Y6Si2Te3Se [C2/m, No. 12] | r2SCAN+rVV10 | permittivity at 633 nm (ε1): 5.1 | permittivity at 633 nm (ε2): 9.6
CeRuAsO [P4/nmm, No. 129] | r2SCAN meta-GGA | permittivity at 633 nm (ε1): 3.6 | permittivity at 633 nm (ε2): 15
WIr2 [Cmcm, No. 63] | r2SCAN meta-GGA | permittivity at 633 nm (ε1): 12 | permittivity at 633 nm (ε2): 31
Mg4Pt3Au [R-3m, No. 166] | r2SCAN meta-GGA | permittivity at 633 nm (ε1): -14 | permittivity at 633 nm (ε2): 17
Hf4GaC3 [P63/mmc, No. 194] | r2SCAN meta-GGA | permittivity at 633 nm (ε1): 3.9 | permittivity at 633 nm (ε2): 23
SrPd2Al2 [I4/mmm] | r2SCAN meta-GGA | permittivity at 633 nm (ε1): -17 | permittivity at 633 nm (ε2): 8.3
Rh3BiTe [Pmc21, No. 26] | r2SCAN meta-GGA | permittivity at 633 nm (ε1): -1.1 | permittivity at 633 nm (ε2): 26
Ga2Sn2Bi [P4/mbm, No. 127] | r2SCAN+rVV10 | permittivity at 633 nm (ε1): -41 | permittivity at 633 nm (ε2): 23
ZrS [P63/mmc] | r2SCAN meta-GGA | permittivity at 633 nm (ε1): -2.6 | permittivity at 633 nm (ε2): 18
Ti2Ta2Ir [I4/mmm, No. 139] | r2SCAN meta-GGA | permittivity at 633 nm (ε1): -7.1 | permittivity at 633 nm (ε2): 21
La8IrAg2 [C2/m, No. 12] | r2SCAN meta-GGA | permittivity at 633 nm (ε1): -11 | permittivity at 633 nm (ε2): 22
Sr6Zn5Al [Cmmm] | r2SCAN meta-GGA | permittivity at 633 nm (ε1): -7.3 | permittivity at 633 nm (ε2): 13
RuZn3 [Pm-3m, No. 221] | r2SCAN meta-GGA | permittivity at 633 nm (ε1): 3.4 | permittivity at 633 nm (ε2): 8.1
Y2Fe3Ir [P63/mmc, No. 194] | r2SCAN meta-GGA | permittivity at 633 nm (ε1): -3.5 | permittivity at 633 nm (ε2): 19
Y2Cu4Ga3Al [P-4m2, No. 115] | r2SCAN meta-GGA | permittivity at 633 nm (ε1): -8.7 | permittivity at 633 nm (ε2): 8.2
Zr5Sn3Se [P63/mcm] | r2SCAN meta-GGA | permittivity at 633 nm (ε1): 3.8 | permittivity at 633 nm (ε2): 19
Ca2Ir3CuSi4 [P-4m2] | r2SCAN meta-GGA | permittivity at 633 nm (ε1): -14 | permittivity at 633 nm (ε2): 11
Ba2AuZn4Al3 [P-4m2] | r2SCAN meta-GGA | permittivity at 633 nm (ε1): -8.5 | permittivity at 633 nm (ε2): 20
ScCoPt2 [P4/mmm] | r2SCAN meta-GGA | permittivity at 633 nm (ε1): 16 | permittivity at 633 nm (ε2): 27
CaNiZn [C2/m, No. 12] | r2SCAN meta-GGA | permittivity at 633 nm (ε1): -5.3 | permittivity at 633 nm (ε2): 11
Sc2MgAu4Sn [R-3m, No. 166] | r2SCAN meta-GGA | permittivity at 633 nm (ε1): -7.9 | permittivity at 633 nm (ε2): 18
BaPt6B4 [P-3m1, No. 164] | r2SCAN meta-GGA | permittivity at 633 nm (ε1): 2.2 | permittivity at 633 nm (ε2): 21
ScCoCuIn [F-43m, No. 216] | r2SCAN meta-GGA | permittivity at 633 nm (ε1): -0.41 | permittivity at 633 nm (ε2): 14
CsHgTe2 [Cccm, No. 66] | r2SCAN+rVV10 | permittivity at 633 nm (ε1): 7.0 | permittivity at 633 nm (ε2): 3.5